{"formula": "Gd6NiTe2", "sg": "P-62m, No. 189", "xc": "r2SCAN+rVV10", "bulk resistivity times mean free path along the axis where the product is largest [×10⁻¹⁶ Ω m²]": 94.1, "degree of transport spin polarisation [%]": 52}
{"formula": "Co2Si3", "sg": "P-3m1, No. 164", "xc": "r2SCAN meta-GGA", "bulk resistivity times mean free path along the axis where the product is largest [×10⁻¹⁶ Ω m²]": 22.3}
{"formula": "Y3TiFe8", "sg": "R3m, No. 160", "xc": "r2SCAN meta-GGA", "bulk resistivity times mean free path along the axis where the product is largest [×10⁻¹⁶ Ω m²]": 26.5, "degree of transport spin polarisation [%]": 66}
{"formula": "ScPdPtCu", "sg": "I-4m2, No. 119", "xc": "r2SCAN meta-GGA", "bulk resistivity times mean free path along the axis where the product is largest [×10⁻¹⁶ Ω m²]": 17.9}
{"formula": "Ti2AuAl3", "sg": "R-3m, No. 166", "xc": "r2SCAN meta-GGA", "bulk resistivity times mean free path along the axis where the product is largest [×10⁻¹⁶ Ω m²]": 15.0, "degree of transport spin polarisation [%]": -22}
{"formula": "Mg5Al", "sg": "P1", "xc": "r2SCAN meta-GGA", "bulk resistivity times mean free path along the axis where the product is largest [×10⁻¹⁶ Ω m²]": 12.3}
{"formula": "La3Rh2In4", "sg": "P-6, No. 174", "xc": "r2SCAN meta-GGA", "bulk resistivity times mean free path along the axis where the product is largest [×10⁻¹⁶ Ω m²]": 44.6}
{"formula": "Y6Ge3AsS2", "sg": "C2/m", "xc": "r2SCAN meta-GGA", "bulk resistivity times mean free path along the axis where the product is largest [×10⁻¹⁶ Ω m²]": 46.6}
{"formula": "AgMnSnSe4", "sg": "Imma, No. 74", "xc": "r2SCAN meta-GGA", "bulk resistivity times mean free path along the axis where the product is largest [×10⁻¹⁶ Ω m²]": 65.5, "degree of transport spin polarisation [%]": 70}
{"formula": "Sc2TiAl3", "sg": "Imma, No. 74", "xc": "r2SCAN meta-GGA", "bulk resistivity times mean free path along the axis where the product is largest [×10⁻¹⁶ Ω m²]": 48.5}
{"formula": "Y4ZnGa3", "sg": "Pmm2", "xc": "r2SCAN meta-GGA", "bulk resistivity times mean free path along the axis where the product is largest [×10⁻¹⁶ Ω m²]": 40.0, "degree of transport spin polarisation [%]": 25}
{"formula": "Ni8ZnSi2", "sg": "Immm, No. 71", "xc": "r2SCAN meta-GGA", "bulk resistivity times mean free path along the axis where the product is largest [×10⁻¹⁶ Ω m²]": 18.9}
{"formula": "Ni3InSnSe2", "sg": "R-3m, No. 166", "xc": "r2SCAN meta-GGA", "bulk resistivity times mean free path along the axis where the product is largest [×10⁻¹⁶ Ω m²]": 31.2}
{"formula": "MnPdCu4", "sg": "C2/m, No. 12", "xc": "r2SCAN meta-GGA", "bulk resistivity times mean free path along the axis where the product is largest [×10⁻¹⁶ Ω m²]": 12.4, "degree of transport spin polarisation [%]": 35}
{"formula": "Ca2Rh3Ir2B4", "sg": "Fmmm, No. 69", "xc": "r2SCAN meta-GGA", "bulk resistivity times mean free path along the axis where the product is largest [×10⁻¹⁶ Ω m²]": 25.5}
{"formula": "SrCrN3", "sg": "Cmcm, No. 63", "xc": "r2SCAN meta-GGA", "bulk resistivity times mean free path along the axis where the product is largest [×10⁻¹⁶ Ω m²]": 240, "degree of transport spin polarisation [%]": 55}
{"formula": "NaAuGa3", "sg": "I4mm, No. 107", "xc": "r2SCAN meta-GGA", "bulk resistivity times mean free path along the axis where the product is largest [×10⁻¹⁶ Ω m²]": 11.4}
{"formula": "Y6SnTe2Se3", "sg": "C2/m, No. 12", "xc": "r2SCAN+rVV10", "bulk resistivity times mean free path along the axis where the product is largest [×10⁻¹⁶ Ω m²]": 29.3}
{"formula": "Au6Bi5", "sg": "Cmmm, No. 65", "xc": "r2SCAN meta-GGA", "bulk resistivity times mean free path along the axis where the product is largest [×10⁻¹⁶ Ω m²]": 18.0}
{"formula": "V6Cr5Rh", "sg": "Immm, No. 71", "xc": "r2SCAN meta-GGA", "bulk resistivity times mean free path along the axis where the product is largest [×10⁻¹⁶ Ω m²]": 13.0, "degree of transport spin polarisation [%]": -7}
{"formula": "Sc4Rh2PdAu", "sg": "R-3m, No. 166", "xc": "r2SCAN meta-GGA", "bulk resistivity times mean free path along the axis where the product is largest [×10⁻¹⁶ Ω m²]": 9.67}
{"formula": "La2IrPt", "sg": "P-3m1, No. 164", "xc": "r2SCAN meta-GGA", "bulk resistivity times mean free path along the axis where the product is largest [×10⁻¹⁶ Ω m²]": 20.7}
{"formula": "MgPd14Al", "sg": "P4/mmm, No. 123", "xc": "r2SCAN meta-GGA", "bulk resistivity times mean free path along the axis where the product is largest [×10⁻¹⁶ Ω m²]": 11.2}
{"formula": "Y2Nb4Ga3C3", "sg": "C2/c, No. 15", "xc": "r2SCAN meta-GGA", "bulk resistivity times mean free path along the axis where the product is largest [×10⁻¹⁶ Ω m²]": 37.7, "degree of transport spin polarisation [%]": 8}